Calculated properties

| formula | symmetry | case | method | remark | result | experiment |
|---|---|---|---|---|---|---|
| Ga2AlSbAs2 | P3m1 | (11-20)-oriented surface, 4.1 Å film | LDA | - | calculated VBM–CBM gap 1.5 eV | - |
| Fe3Co | Cmmm | (010)-oriented surface, 6.0 Å film | LDA | - | work function φ 5.2 eV | - |
| chromium tantalate | Cmmm | (010)-oriented surface, 9.8 Å film | PBE | doubtful: it includes the strain energy of another functional's geometry | surface energy γ 0.6 J m⁻² | - |
| SnSi2Ge3 | P3m1 | Si_Ge⁰ (next to 1 Si and 3 Sn), 24-atom cell | PBEsol | - | average outward movement of the atoms coordinating the defect site -0.032 Å; displacement d_max of the most displaced host atom 0.038 Å | - |
| Cu6BrCl5 | P31m | - | GFN1-xTB (tight binding) | - | longitudinal wave velocity of the polycrystalline aggregate 4.249 km/s; vt (polycrystal) 1.725 km/s; Debye temperature from elastic constants 209.3 K | - |
| HfTiSi4 | Amm2 | (010)-oriented surface, 7.2 Å film | PET-OMat-S (machine-learned potential) | - | surface energy γ 1.8 J m⁻² | - |
| CeAgCuGe2 | I-4m2 | - | PBE | - | frequency of the lowest Γ-point optical mode (negative values denote imaginary frequencies) 44.28 1/cm | - |
| cadmium telluride | - | Te_Cd⁰, 32-atom cell | PBEsol | - | average outward movement of the atoms coordinating the defect site 0.170 Å; displacement d_max of the most displaced host atom 0.290 Å | - |
| indium nitride | F-43m | Sn_In, 1 in 16 | SevenNet-0 (machine-learned potential) | - | substitution energy -0.1 eV | - |
| PbSb2O3S3 | Cm | Ge_Sb, 1 in 6 | PBEsol | - | total spin moment ms of the cell 1 Bohr magnetons; max. atomic spin moment ms 0.322 Bohr magnetons | - |
| Cs2CuNbSe4 | Fddd | - | HSE06 | - | calculated direct band gap 2.914 eV | - |
| MnFeSSe | Pmm2 | sheet, 1 layer | LDA | doubtful | total magnetic moment per atom 0.3 μB per atom | - |
| TiTaNbC3 | P3m1 | Sn_Ta, 1 in 4 | LDA | - | a-axis length 3.108 Å; unit-cell edge length c 7.606 Å; average distance from the dopant site to its 6 nearest neighbors 2.242 Å; volumetric strain based on volume per atom 1.544 % | - |
| Janus SnSSe | P3m1 | - | PET-MAD-S 1.6+D3(BJ) (machine-learned potential) | - | atomic volume 24 A^3/atom | - |
| nickel germanide | - | (001) film, about 12 Å thick, with Al for the outermost Ge | r2SCAN | - | density of electronic states g(E) within roughly 0.2 eV on either side of the Fermi level 0.297 states/eV per atom | - |
| rock-salt LiCl | Fm-3m | (110) surface, 5.4 Å film | r2SCAN | - | VBM depth below vacuum 6.7 eV | - |
| Nb4VS8 | P63/mmc | v_S⁰ (4-fold site), 26-atom cell | PBEsol | doubtful | density of electronic states g(E) within roughly 0.4 eV on either side of the Fermi level 0.363 states/eV per atom; spin polarisation in the vicinity of the Fermi level 35.45 % | - |
| Mg2AsH | P4/mmm | V_As⁰, 32-atom cell, from the pure elements | PET-OMat-S (machine-learned potential) | - | energy of formation 3.2 eV | - |
| YSc3AlN5 | Cm | - | PBEsol | - | formation enthalpy -1.8 eV atom⁻¹ | - |
| YSc4N5 | I4/m | - | PBEsol | - | formation enthalpy -2.0 eV atom⁻¹ | - |
| ScInSi2O7 | C2 | N_O (site 3 of 4), 4.76% N | PBEsol | - | a-axis length 6.588 Å; unit-cell edge length b 8.599 Å; unit-cell edge length c 4.738 Å; average distance from the dopant site to its 2 nearest neighbors 1.680 Å; volumetric strain based on volume per atom 0.613 % | - |
| rock-salt ScN | Fm-3m | Zr substituting for Sc, 1 in 16 | vdW-DF-cx | - | calculated HOMO-LUMO gap 0.000 eV | - |
| Bi2Sb2S3Te3 | Cm | (010)-oriented surface, 8.3 Å film | PBE | - | calculated direct band gap 1.133 eV | - |
| gallium selenide | P63/mmc | (10-10)-oriented surface, 9.8 Å film | PBE | - | surface energy γ 0.3 J m⁻² | - |
| HfSnGe2O8 | Cmm2 | neutral Hf-on-Ge antisite (site 2 of 2), 24-atom cell, from the pure elements | r2SCAN | doubtful | energy of formation -6.0 eV | - |
| CuPt-ordered Ga2PAs | R3m | - | GLLB-SC | - | calculated direct band gap 1.400 eV | GaP0.5As0.5 (alloy, F-43m): smallest direct gap = 2.04 eV (polycrystal, 1e+17 carriers per cm³, 300 K, electroreflectance) |
| BiSbS3 | Cm | - | PBEsol+D3(BJ) | doubtful: it includes the strain energy of another functional's geometry | formation enthalpy -0.4 eV atom⁻¹ | - |
| palladium ditelluride | P-3m1 | (10-10)-oriented surface, 17.7 Å film | WC | - | density of electronic states g(E) within roughly 0.2 eV on either side of the Fermi level 0.459 states/eV per atom | - |
| Sb4S3Se3 | Pm | Cl_S (site 5 of 6), 1 in 12 | PBE+D3(BJ) | - | substitution energy 0.0 eV | - |
| WMoS2Se2 | P-6m2 | Mo_S⁰, 24-atom cell | PBE | - | total spin moment ms of the cell 2 Bohr magnetons; max. atomic spin moment ms 2.151 Bohr magnetons | - |
| beta-germanium nitride | P63/m | - | PBE+D3 | doubtful: it includes the strain energy of another functional's geometry | formation enthalpy 0.0 eV atom⁻¹ | Ge3N4 (phase not stated): formation enthalpy = -15.7 kcal/mol (298 K) |
| Zn4SeS3 | P-43m | - | RPBE | - | atomic volume 22 A^3/atom | - |